Ti3NbHfC5 [No. 160] | r²SCAN | length of lattice vector a 3.135 Å | lattice parameter c 38.22 Å
Zn2Cd4S3Te3 [No. 156] | r²SCAN | length of lattice vector a 4.298 Å | lattice parameter c 21.02 Å
Zr2Si [No. 140], Si-site Mo, on 1 of 8 sublattice sites | r²SCAN | length of lattice vector a 6.608 Å | lattice parameter c 5.387 Å | average distance from the dopant site to its 10 nearest neighbors 2.814 Å | ΔV/V (per-atom volumes) 1.048 %
GeO2 [Ama2], Se substituting for O (site 2 of 3), 1 in 24 | HSE06 | length of lattice vector a 8.883 Å | lattice parameter b 9.068 Å | lattice parameter c 5.127 Å | average distance from the dopant site to its 2 nearest neighbors 2.307 Å | ΔV/V (per-atom volumes) 2.550 %
Ni2Fe3 [No. 53] | GGA-PBEsol | length of lattice vector a 4.007 Å | lattice parameter b 2.429 Å | lattice parameter c 11.28 Å | density 8.619 g/cc | average nearest-neighbor distance 2.354 Å | separation of the closest pair of atoms 2.303 Å
NbBa5N4F2 [No. 38], N-site C (4-fold site), on 1 of 16 sublattice sites | r²SCAN | length of lattice vector a 7.925 Å | lattice parameter b 10.37 Å | lattice parameter c 6.375 Å | average nearest-neighbor distance at the doped site 2.039 Å | ΔV/V (per-atom volumes) -0.013 %
AuPtTi6 [No. 200], Au-site Zn, on 1 of 4 sublattice sites | r²SCAN | length of lattice vector a 5.048 Å | average distance from the dopant site to its 12 nearest neighbors 2.829 Å | ΔV/V (per-atom volumes) -0.268 %
AlNi [No. 198] | r²SCAN | length of lattice vector a 4.575 Å | density 5.941 g/cc | average nearest-neighbor distance 2.389 Å | average distance from Ni to its 7 nearest neighbors 2.451 Å [measured: AlNi (B2, Pm-3m): density = 5.9 g/cm³]